Simulation summary

According to transition-state theory on rev-vdW-DF2//r2SCAN+rVV10, the reaction [C4H9S]* + GaCl3 → Cl* + [C4H9S]GaCl2 at a full inhibitor layer of butanethiol (bound by BuSH → C4H9S* + ½ H2; 5.6 per nm²) on clean TiN(100) surface (1.78 nm² cell, gas at 10 Pa) (remark: not checked against measurements; in the adsorbed product the ligand only bridges to the surface; other bonds change too; the reference layer relaxed to a lower form; with estimated vibrations) has a Arrhenius activation energy of desorption of the gaseous product (250 °C) of 0.92 eV and a log10 of the rate constant of desorption of the gaseous product in s⁻¹ (250 °C) of 10.7.
At the transition-state theory on rev-vdW-DF2//r2SCAN+rVV10 level, the reaction WF6 → WF5* + F* at a full inhibitor layer of bis(dimethylamino)dimethylsilane (bound by SiMe2(NMe2)2 → SiC4H12N* + C2H6N*; 1.3 per nm²) on bare W(110) (1.48 nm² cell, gas at 10 Pa) (remark: not checked against measurements; from a constrained structure, not a true saddle; the inhibitors move aside, over an unknown barrier; the top may be a constrained point on the way into the layer; with estimated vibrations) shows a log10 of the rate constant of the reaction from the adsorbed state in s⁻¹ (400 °C) of 5.3.
At the transition-state theory on rev-vdW-DF2//r2SCAN+rVV10 level, the reaction [C8H11O2Si]* + Mo(CO)6 → [C8H11O2Si]Mo(CO)5* + CO at a full inhibitor layer of trimethoxy(phenyl)silane (bound by SiPh(OMe)3 + H* → SiC8H11O2* + CH4O; 1.8 per nm²), less one molecule per cell, on a-Al₂O₃ with a surface OH coverage of 7.2 per nm² (1.11 nm² cell, gas at 10 Pa) (remark: not checked against measurements; one patch of a glass that a learned potential made; the slab has a lower form; with estimated vibrations) shows a log10 of the rate constant of the reaction from the adsorbed state in s⁻¹ (250 °C) of -1.3.
At the transition-state theory on ωB97M-V//r2SCAN+rVV10 level, H2O adsorbed on a full inhibitor layer of acetic acid (bound by AcOH + OH* → C2H3O2* + H2O; 6.7 per nm²) on a-HfO₂ with a surface OH coverage of 6.7 per nm² (1.19 nm² cell) (remark: r2SCAN+rVV10 missed its lab check on layers' densities and losses; one patch of a glass that a learned potential made) shows a Arrhenius activation energy of molecular desorption (250 °C) of 0.48 eV, a log10 of the rate constant of molecular desorption in s⁻¹ (150 °C) of 10.2, a log10 of the rate constant of molecular desorption in s⁻¹ (250 °C) of 11.3, a log10 of the rate constant of molecular desorption in s⁻¹ (350 °C) of 12.0 and a log10 of the rate constant of molecular desorption in s⁻¹ (450 °C) of 12.5.
At the r2SCAN+rVV10 level, the reaction C3H9OSi* + H2 → C3H10OSi + H* at a full inhibitor layer of (dimethylamino)trimethylsilane (bound by SiMe3(NMe2) + H* → SiC3H9* + C2H7N; 2.5 per nm²) on disordered RuO2 layer on Ru(0001), with 3.8 OH per nm² (a model of ruthenium's native oxide) (1.57 nm² cell) (remark: this method missed its lab check on layers' densities and losses; an unconfirmed saddle; one patch of a glass that a learned potential made; the saddle covers only part of the step; the top comes before the co-reactant splits) shows a transition-state energy (relative to the separated reactants) of 0.23 eV and a largest barrier from a minimum on the path itself of 0.18 eV.
At the transition-state theory on r2SCAN+rVV10 level, the reaction Al(iBu)3 → Al(iBu)2* + iBu* (Al(iBu)3 = triisobutylaluminium) at a full inhibitor layer of butanethiol (bound by BuSH → C4H9S* + ½ H2; 5.7 per nm²), less one molecule per cell, on bare Ru(0001) surface (1.57 nm² cell, gas at 10 Pa) (remark: not checked against measurements; from a constrained structure, not a true saddle; the final products' energy is unknown; with estimated vibrations) shows a log10 of the net rate per site in s⁻¹, ignoring competing reactions (150 °C) of -39.4, a log10 of the net rate per site in s⁻¹, ignoring competing reactions (250 °C) of -32.4 and a log10 of the net rate per site in s⁻¹, ignoring competing reactions (350 °C) of -27.5.
At the transition-state theory on r2SCAN+rVV10 level, the reaction MoH(C5H5)2* + H2 → MoH2(C5H5)* + CpH on β-Si3N4(0001) with 6.0 OH and 6.0 NH per nm², carrying the product of O-H* + MoCp2H2 → O-MoH(C5H5)2* + H2 (1.50 nm² cell, gas at 10 Pa) (remark: not checked against measurements; the slab has a lower form; with estimated vibrations) shows a log10 of the net rate per site in s⁻¹, ignoring competing reactions (150 °C) of -22.0, a log10 of the net rate per site in s⁻¹, ignoring competing reactions (250 °C) of -17.4, a log10 of the net rate per site in s⁻¹, ignoring competing reactions (350 °C) of -14.2 and a log10 of the net rate per site in s⁻¹, ignoring competing reactions (450 °C) of -11.9.
At the rev-vdW-DF2//r2SCAN+rVV10 level, MoO2Cl2 adsorbed on a full inhibitor layer of 1,3-diisopropylimidazol-2-ylidene (bound by IiPr → C9H15N2* + ½ H2; 2.0 per nm²) on bare Mo(110) surface (1.54 nm² cell) (remark: not checked against measurements; the adsorbed precursor is ionized, so this holds only at about one per cell; the reference layer relaxed to a lower form) shows a molecular adsorption energy (negative if bound) of -1.20 eV.